Crystal & Space group & Functional & net magnetic moment μ [Bohr magnetons per atom] \\
\hline
PaB & Cmcm & r2SCAN & 0.00 \\
thallium lead iodide & Cmcm & PBE & 0.00 \\